Computed values

With PET-OMat-S (machine-learned potential), we obtain for MgCd3Hf4Bi4 [Amm2, orthorhombic] an incompressibility of 61 GPa.
With EAM (force field), we obtain for CoNiAg14 [Cmmm] an incompressibility of 112 GPa.
Calculations on SrAu2SnSe4 [I222] with PET-OMat-S (machine-learned potential) yield an incompressibility of 22 GPa.
Calculations on Co2WSi2 [Fmmm, orthorhombic] with HSE06 yield an incompressibility of 256 GPa.
With r2SCAN+D3(BJ), we obtain for ordered ZrSe0.5Te1.5 [Pm, monoclinic] an incompressibility of 27 GPa.
Calculations on Y4ZnAl3 [P4/mmm, tetragonal] with HSE06 yield an incompressibility of 66 GPa.
Calculations on FrCrSe2 [R-3m] with PBEsol yield an incompressibility of 48 GPa.
With GFN1-xTB (tight binding), we obtain for Al5As2P2Sb [Imm2, orthorhombic] an incompressibility of 69 GPa.
With PET-OMAD-S (machine-learned potential), we obtain for CaZnPH [R-3m] an incompressibility of 63 GPa.
Calculations on NiAgCu2 [R3m, rhombohedral] with PBEsol yield an incompressibility of 163 GPa.
Calculations on Ti3Cu2AgS8 [R-3m, rhombohedral] with PBEsol yield an incompressibility of 96 GPa.
Calculations on zinc-blende beryllium polonide with PBEsol yield an incompressibility of 52 GPa.
With MACE-MPA-0 (machine-learned potential), we obtain for Ti3Ir2NiGaSi2 [Amm2, orthorhombic] an incompressibility of 160 GPa.
With PET-MAD-S 1.6 (machine-learned potential), we obtain for Ba2Ag4Sn3Ge [Amm2, orthorhombic] an incompressibility of 51 GPa.
With vdW-DF-C09, we obtain for Na2CdCl4 [Cmmm, orthorhombic] an incompressibility of 20 GPa.
Calculations on Zr5In3 [Fmmm, orthorhombic] with PET-OMAD-S (machine-learned potential) (remark: doubtful: it relaxed to a cell whose proportions differ from the given one's by over 8%) yield an incompressibility of 90 GPa.